Calculated properties

r²SCAN+U run on tetragonal CuNiTeO6 in P4_2nm, No. 102 finished: m*_DOS (electrons) = 1.4 m_e, effective density of states in the conduction band at room temperature = 3.9e+19 cm⁻³, CB1–CB2 separation within the CBM spin channel = 0.22 eV, mh* = 3.0 m_e, hole density-of-states effective mass = 14 m_e, effective density of states in the valence band at room temperature = 1.3e+21 cm⁻³
r²SCAN+rVV10 run on monoclinic Cd3AsBrCl2 in Pm, No. 6 finished: m*_DOS (electrons) = 0.20 m_e, effective density of states in the conduction band at room temperature = 2.3e+18 cm⁻³, energy separation to the next conduction band = 1.30 eV, mh* = 0.39 m_e, hole density-of-states effective mass = 1.0 m_e, effective density of states in the valence band at room temperature = 2.5e+19 cm⁻³
DFT (r2SCAN) run on cubic AuGaCr4S8 in F-43m, No. 216 finished: m*_DOS (electrons) = 0.45 m_e, effective density of states in the conduction band at room temperature = 7.7e+18 cm⁻³, CB1–CB2 separation within the CBM spin channel = 0.46 eV, mh* = 2.7 m_e, hole density-of-states effective mass = 5.7 m_e, effective density of states in the valence band at room temperature = 3.4e+20 cm⁻³
DFT (r2SCAN) run on trigonal Rb3MgHg2F9 in P-3m1, No. 164 finished: m*_DOS (electrons) = 0.50 m_e, effective density of states in the conduction band at room temperature = 8.9e+18 cm⁻³, energy separation to the next conduction band = 2.42 eV, mh* = 4.9 m_e, hole density-of-states effective mass = 17 m_e, effective density of states in the valence band at room temperature = 1.7e+21 cm⁻³
r²SCAN+rVV10 run on monoclinic Cs2Ge3Br8 in C2/m, No. 12 finished: m*_DOS (electrons) = 0.84 m_e, effective density of states in the conduction band at room temperature = 1.9e+19 cm⁻³, energy separation to the next conduction band = 0.73 eV, mh* = 5.3 m_e, hole density-of-states effective mass = 10 m_e, effective density of states in the valence band at room temperature = 8.3e+20 cm⁻³
r²SCAN+rVV10 run on C5H12ClN3O2 in P21 finished: m*_DOS (electrons) = 6.5 m_e, effective density of states in the conduction band at room temperature = 4.2e+20 cm⁻³, energy separation to the next conduction band = 0.21 eV, mh* = 8.3 m_e, hole density-of-states effective mass = 12 m_e, effective density of states in the valence band at room temperature = 1e+21 cm⁻³
r²SCAN+rVV10 run on monoclinic TlCuAsCl6 in C2, No. 5 finished: m*_DOS (electrons) = 9.8 m_e, effective density of states in the conduction band at room temperature = 7.7e+20 cm⁻³, CB1–CB2 separation within the CBM spin channel = 2.20 eV, mh* = 1.9 m_e, hole density-of-states effective mass = 3.2 m_e, effective density of states in the valence band at room temperature = 1.4e+20 cm⁻³
DFT (r2SCAN) run on monoclinic Zn3(PO4)2 (trizinc bis(orthophosphate)) in P2_1/c, No. 14 finished: m*_DOS (electrons) = 0.42 m_e, effective density of states in the conduction band at room temperature = 6.9e+18 cm⁻³, energy separation to the next conduction band = 2.01 eV, mh* = 1.6 m_e, hole density-of-states effective mass = 1.7 m_e, effective density of states in the valence band at room temperature = 5.5e+19 cm⁻³
DFT (r2SCAN) run on tetragonal FrRb4Au5 in P4/mmm, No. 123 finished: m*_DOS (electrons) = 0.56 m_e, effective density of states in the conduction band at room temperature = 1.1e+19 cm⁻³, energy separation to the next conduction band = 0.27 eV, mh* = 0.22 m_e, hole density-of-states effective mass = 0.21 m_e, effective density of states in the valence band at room temperature = 2.4e+18 cm⁻³
r²SCAN+rVV10 run on monoclinic C4H7Cl3O in P2_1/c, No. 14 finished: m*_DOS (electrons) = 3.1 m_e, effective density of states in the conduction band at room temperature = 1.4e+20 cm⁻³, energy separation to the next conduction band = 0.00 eV, mh* = 6.2 m_e, hole density-of-states effective mass = 7.8 m_e, effective density of states in the valence band at room temperature = 5.5e+20 cm⁻³
DFT (r2SCAN) run on PuSb4O12 in Im-3 finished: m*_DOS (electrons) = 1.8 m_e, effective density of states in the conduction band at room temperature = 6.3e+19 cm⁻³, CB1–CB2 separation within the CBM spin channel = 0.02 eV, separation between the spin-up and spin-down conduction band minima = 0.00 eV, hole density-of-states effective mass = 26 m_e, effective density of states in the valence band at room temperature = 3.4e+21 cm⁻³
r²SCAN+rVV10 run on tetragonal Pb2MgCl6 in P4_2/mnm, No. 136 finished: m*_DOS (electrons) = 3.4 m_e, effective density of states in the conduction band at room temperature = 1.5e+20 cm⁻³, energy separation to the next conduction band = 0.00 eV, mh* = 1.8 m_e, hole density-of-states effective mass = 4.4 m_e, effective density of states in the valence band at room temperature = 2.3e+20 cm⁻³
r²SCAN+rVV10 run on monoclinic K3Al2P3 in P2_1/m, No. 11 finished: m*_DOS (electrons) = 1.9 m_e, effective density of states in the conduction band at room temperature = 6.4e+19 cm⁻³, energy separation to the next conduction band = 0.14 eV, mh* = 1.5 m_e, hole density-of-states effective mass = 1.7 m_e, effective density of states in the valence band at room temperature = 5.8e+19 cm⁻³
DFT (r2SCAN) run on monoclinic TlNbO4 in P2/c, No. 13 finished: m*_DOS (electrons) = 1.7 m_e, effective density of states in the conduction band at room temperature = 5.4e+19 cm⁻³, energy separation to the next conduction band = 0.18 eV, mh* = 2.0 m_e, hole density-of-states effective mass = 8.0 m_e, effective density of states in the valence band at room temperature = 5.7e+20 cm⁻³
r²SCAN+rVV10 run on monoclinic KUSe3S in P2_1/m, No. 11 finished: m*_DOS (electrons) = 18 m_e, effective density of states in the conduction band at room temperature = 1.8e+21 cm⁻³, CB1–CB2 separation within the CBM spin channel = 0.00 eV, mh* = 5.9 m_e, hole density-of-states effective mass = 12 m_e, effective density of states in the valence band at room temperature = 1.1e+21 cm⁻³
DFT (r2SCAN) run on tetragonal CaFe4Si6 in I-42m, No. 121 finished: m*_DOS (electrons) = 4.4 m_e, effective density of states in the conduction band at room temperature = 2.3e+20 cm⁻³, CB1–CB2 separation within the CBM spin channel = 0.08 eV, mh* = 2.1 m_e, hole density-of-states effective mass = 3.9 m_e, effective density of states in the valence band at room temperature = 2e+20 cm⁻³
r²SCAN+rVV10 run on monoclinic RaHoAgS3 in C2/m, No. 12 finished: m*_DOS (electrons) = 0.50 m_e, effective density of states in the conduction band at room temperature = 9e+18 cm⁻³, energy separation to the next conduction band = 0.55 eV, mh* = 0.77 m_e, hole density-of-states effective mass = 1.2 m_e, effective density of states in the valence band at room temperature = 3.5e+19 cm⁻³
DFT (r2SCAN) run on monoclinic NaEuP4O12 in P2_1/c, No. 14 finished: m*_DOS (electrons) = 14 m_e, effective density of states in the conduction band at room temperature = 1.3e+21 cm⁻³, CB1–CB2 separation within the CBM spin channel = 0.00 eV, separation between the spin-up and spin-down conduction band minima = 3.82 eV, hole density-of-states effective mass = 17 m_e, effective density of states in the valence band at room temperature = 1.8e+21 cm⁻³
r²SCAN+rVV10 run on trigonal Nb3TeCl7 in P-3m1, No. 164 finished: m*_DOS (electrons) = 10 m_e, effective density of states in the conduction band at room temperature = 8e+20 cm⁻³, energy separation to the next conduction band = 0.00 eV, mh* = 4.4 m_e, hole density-of-states effective mass = 6.3 m_e, effective density of states in the valence band at room temperature = 4e+20 cm⁻³
r²SCAN+rVV10 run on triclinic C14H17ClN2OS2 in P-1, No. 2 finished: m*_DOS (electrons) = 11 m_e, effective density of states in the conduction band at room temperature = 9.6e+20 cm⁻³, energy separation to the next conduction band = 0.00 eV, mh* = 14 m_e, hole density-of-states effective mass = 9.1 m_e, effective density of states in the valence band at room temperature = 6.8e+20 cm⁻³
r²SCAN+rVV10 run on orthorhombic Na3Ba2EuBiSb2 in Amm2, No. 38 finished: m*_DOS (electrons) = 0.29 m_e, effective density of states in the conduction band at room temperature = 4e+18 cm⁻³, CB1–CB2 separation within the CBM spin channel = 0.29 eV, separation between the spin-up and spin-down conduction band minima = 0.17 eV, mh* = 14 m_e, hole density-of-states effective mass = 5.6 m_e
DFT (r2SCAN) run on trigonal AmSiBO5 in P3_1, No. 144 finished: m*_DOS (electrons) = 19 m_e, effective density of states in the conduction band at room temperature = 2e+21 cm⁻³, CB1–CB2 separation within the CBM spin channel = 0.00 eV, separation between the spin-up and spin-down conduction band minima = 2.32 eV, hole density-of-states effective mass = 19 m_e, effective density of states in the valence band at room temperature = 2e+21 cm⁻³
r²SCAN+rVV10 run on monoclinic Tl2Tb2HfSe6 in C2/m, No. 12 finished: m*_DOS (electrons) = 1.3 m_e, effective density of states in the conduction band at room temperature = 3.9e+19 cm⁻³, energy separation to the next conduction band = 0.15 eV, mh* = 0.44 m_e, hole density-of-states effective mass = 0.51 m_e, effective density of states in the valence band at room temperature = 9.2e+18 cm⁻³
r²SCAN+U run on triclinic V2Si4O11 in P-1, No. 2 finished: m*_DOS (electrons) = 28 m_e, effective density of states in the conduction band at room temperature = 3.6e+21 cm⁻³, CB1–CB2 separation within the CBM spin channel = 0.03 eV, hole density-of-states effective mass = 26 m_e, effective density of states in the valence band at room temperature = 3.3e+21 cm⁻³, separation of the two highest valence bands in the VBM spin channel = 0.06 eV